Calculated properties

Task: estimate the ωB97M-V/C-PCM//B3LYP-D4 result for aqueous Si–N bond cleavage by H₃PO₄ at a Si(OH)-NH corner site of the Si₄(NH)₆ cage model of silicon nitride (other corners H-terminated) (associative attack at 1 molar etchant, with 3 more water molecules included explicitly) (remark: this method missed its lab check).
Answer: Gibbs energy of the fourth intermediate relative to the separated reactants (adduct, 25 °C) -17.1 kJ/mol and Gibbs energy of the third transition state relative to the separated reactants (Si-N breaks, 25 °C) -18.5 kJ/mol